First-principles data

PBEsol run on Y3Rh2Ag (space group P4/mmm), +1.5% biaxial strain in the (001) plane finished: avg. in-plane stress (+ = tension) = 1.691 GPa
LDA run on NaH3N3C3O3Cl (space group R3m), -2.25% biaxial strain parallel to (0001) finished: avg. in-plane stress (+ = tension) = -1.574 GPa
PBEsol run on AgAuSn8 (space group C222), (100) plane strained biaxially by +2%, remaining dimensions unchanged finished: avg. in-plane stress (+ = tension) = 2.403 GPa
LDA run on MnAl5 (space group P-62m), +1.5% biaxial strain in the (0001) plane finished: avg. in-plane stress (+ = tension) = 3.713 GPa
HSEsol run on In4N2PSb (space group P3m1), -1% biaxial strain parallel to (0001) finished: avg. in-plane stress (+ = tension) = -1.487 GPa
PET-MAD-S 1.6 (machine-learned potential) run on CsH2N (space group Cm), (100) plane strained biaxially by +2%, remaining dimensions unchanged (remark: doubtful: it relaxed to a cell whose proportions differ from the given one's by over 8%) finished: avg. in-plane stress (+ = tension) = 0.671 GPa
r2SCAN run on La2FeAlO6 (space group I4/m), +3% biaxial strain in the (001) plane (remark: not the ground state) finished: avg. in-plane stress (+ = tension) = 8.250 GPa
LDA run on InGaNAs (space group R3m), -2% biaxial strain in the (0001) plane finished: avg. in-plane stress (+ = tension) = -3.276 GPa
Vashishta (force field) run on silicon(IV) oxide (SiO2) (space group P21/c), -0.8% biaxial strain parallel to (001) finished: avg. in-plane stress (+ = tension) = -0.551 GPa
revPBE0 run on Sn4SSeTe2 (space group R3m), +3.6% biaxial strain parallel to (11-20) finished: avg. in-plane stress (+ = tension) = 1.470 GPa
PBEsol run on IrSnTe (space group P21/c), -1.5% biaxial strain in the (001) plane finished: avg. in-plane stress (+ = tension) = -4.178 GPa
PBEsol run on Sc3In3Ga2N8 (space group P2/m), +2.4% biaxial strain in the (010) plane, other dimensions held finished: avg. in-plane stress (+ = tension) = 9.960 GPa
vdW-DF3-opt1 run on zirconium monotelluride (ZrTe) (space group P4/nmm), -2.4% biaxial strain parallel to (001) finished: avg. in-plane stress (+ = tension) = -5.547 GPa
vdW-DF-cx run on WSe3 (space group Pm-3m), +0.8% biaxial strain in the (001) plane finished: avg. in-plane stress (+ = tension) = 1.161 GPa
HISS run on SnSi4Ge2C (space group Cm), -1.5% biaxial strain parallel to (001) finished: avg. in-plane stress (+ = tension) = -2.342 GPa
AM05 run on La4Se3O4 (space group Amm2), -2.4% biaxial strain parallel to (010) finished: avg. in-plane stress (+ = tension) = -3.797 GPa